Computed values

Crystal  Case  Method  Remark  Result
hexagonal GaN  P–P complex (P_{N}–P_{N}), charge +1, spin 1/2, about Cs symmetry, nucleus: Ga with 4 N at 1.94 to 1.96 Å, 3.3 Å from the atom with the most spin, mean of 2 alike  HSE  this charge is never the stable one  e²qQ/h for ⁶⁹Ga 5.13 MHz; EFG asymmetry parameter η 0.27; spin density integrated over the atom's Voronoi cell 0.000 electrons; p contribution to the site's PAW-sphere spin magnetisation 0.001 electrons; Nd↑ − Nd↓ in the atom's PAW sphere 0.001 electrons
monoclinic Ga2O3  Li substituting for Ga, charge -1, spin 1/2, on the Ga site with 4 O at a mean 1.84 Å, about Cs symmetry, nucleus: Ga with 6 O at 1.84 to 2.13 Å, 4.3 Å from the atom with the most spin, mean of 2 alike  DD-PBE0 on HSE06 geometries  -  e²qQ/h for ⁶⁹Ga -25.9 MHz; spin density integrated over the atom's Voronoi cell 0.000 electrons